alpha-quartz SiO2, Al_{Si}–Al_{Si}, charge -1, spin 1/2, about C1 symmetry, nucleus: O with 1 Si at 1.58 Å and 1 Al at 1.71 Å, 2.67 Å from the atom with the most spin by HSE06 -> net p spin on the atom (in its PAW sphere) 0.037 electrons
monoclinic HfO2 (space group P21/c, no. 14), N_{i}–N_{i}, charge -1, spin 1/2, about Ci symmetry, nucleus: O with 3 Hf at 2.06 to 2.11 Å and 1 N at 2.34 Å, 2.34 Å from the atom with the most spin, mean of 2 alike by HSE06 -> net p spin on the atom (in its PAW sphere) 0.015 electrons
α-Al2O3 (space group R-3c), Ge on Al's site, charge -2, spin 1/2, about C3 symmetry, nucleus: O with 3 Al at 1.80 to 1.88 Å and 1 Ge at 2.05 Å, 2.05 Å from the atom with the most spin, mean of 3 alike by HSE06 (remark: this charge is never the stable one) -> net p spin on the atom (in its PAW sphere) 0.007 electrons
monoclinic ZrO2 (space group P21/c, no. 14), O_{i}, charge +1, spin 1/2, about C1 symmetry, nucleus: O with 3 Zr at 2.06 to 2.15 Å and 1 O at 2.32 Å, 2.32 Å from the atom with the most spin by HSE06 (remark: this charge is never the stable one) -> net p spin on the atom (in its PAW sphere) 0.087 electrons